At the ωB97M-V//ωB97X-D3(BJ) level, the gas-phase dissociative electron attachment e⁻ + Si2 → Si⁻ + Si (parent molecule: disilicon) (remark: not checked against measurements) shows a thermochemical threshold at 0 K of 2.05 eV.

At the HSE level, a near-interfacial C atom occupying one Si site in a stack of SiO2 on the polar planes of 4H-SiC (3.2 Å deep in 4H-SiC, interface 1, Si-face (0001) 4H-SiC/SiO2) (remark: one site in one model; shallow levels aren't counted) shows an energetically favoured defect charge q throughout the energy gap of 4H-SiC of 0.00 e.

At the HSE level, a Pd_Si center in zinc-blende Si0.5Ge0.5 (atomically ordered alloy, net magnetization 1 μB/cell (q = +1), 0 μB/cell (q = 0)) (remark: the same atoms are lower as another defect; the spin is unsure; such values missed their lab check) shows a structural relaxation energy of the q = +1 state from the atomic positions of the q = 0 state of 0.13 eV, a Huang–Rhys factor for lattice relaxation after the charge-state change 0 → +1, evaluated in charge state +1 of 9.4, an energy of the effective phonon mode at charge +1, 1D configuration coordinate for the +1/0 transition of 13 meV, a structural relaxation energy of the q = 0 state from the atomic positions of the q = +1 state of 0.13 eV, a Huang–Rhys factor for lattice relaxation after the charge-state change +1 → 0, evaluated in charge state 0 of 9.7 and an energy of the effective phonon mode at charge 0, 1D configuration coordinate for the +1/0 transition of 14 meV.

At the r2SCAN+rVV10 level, one Cu atom on a free-standing pristine HfS2 monolayer with the octahedral 1T structure (at the saddle point for penetration through the sheet) (remark: the spin state depends on the k-mesh) shows a Hirshfeld atomic spin moment, Cu of 0.01 μB and a total magnetization of 1 μB.